## (11-20) Tl2MnSnCl6 surface in R-3, 11.1 Å film
r²SCAN+rVV10 results
remark: not the ground state; doubtful: it includes the strain energy of another functional's geometry
E_surf: 0.2 J m⁻²

## FrLuO2 in P63/mmc, neutral francium monovacancy, 32-atom cell
PBEsol results
remark: doubtful: the cell's symmetry or starting geometry may have kept it from a lower structure
total magnetization of the cell: 0.025 μ_B
maximum site-projected spin moment: 0.001 μ_B

## MgZn7SeTe7 in Cm, neutral tellurium monovacancy (site 7 of 7), 32-atom cell
B3PW91 results
computed widest DOS gap near the Fermi level E_F: 2.418 eV
computed highest occupied to lowest unoccupied eigenvalue gap: 2.418 eV

## (100) Fe2PdNi surface in I4/mmm, 3.6 Å film
r2SCAN results
density of states within about 0.2 eV of the Fermi energy: 0.738 states/eV per atom
spin polarization near E_F: -59.58 %
maximum site-projected spin moment: 3.300 μ_B